Calculated properties

* ScNiSb (F-43m, cubic), on the lattice of LuNiSb: WC highest spin magnetic moment among all atomic sites 0.000 Bohr magnetons
* MnPt6Ni5 (P4/mmm), +2% biaxial strain in the (001) plane, other dimensions held: GGA-PBE average nearest-neighbour interatomic distance 2.677 Å, shortest Mn nearest-neighbour distance 2.747 Å, longest Mn bond length in the first coordination shell 2.793 Å
* Al<sub>4</sub>P<sub>3</sub>As (Pm, monoclinic): GGA-PBEsol (remark: doubtful) hole effective mass m<sub>h</sub>* harmonically averaged over directions 0.330 m0
* BiAsPI (P3m1, trigonal), at 1 GPa: GGA-PBEsol DOS within ~0.4 eV of E<sub>F</sub> 0.365 states/eV per atom
* Ru3Co2Ni (P-3m1), on the lattice of Fe3Co2Ni: GGA-PBE net magnetic moment μ 0.47 Bohr magnetons per atom
* NiSb<sub>2</sub>O<sub>6</sub> (P-31m, trigonal), on the lattice of NiAs2O6: DFT-LDA net magnetic moment μ 0.22 Bohr magnetons per atom
* Al<sub>3</sub>AsSb<sub>2</sub> (Imm2, orthorhombic): r²SCANh calculated band gap E<sub>g</sub> 1.90 eV
* MoCo (P4/mmm, tetragonal): PET-OMAD-S (machine-learned potential) average volume per atom 12.6 Å3/atom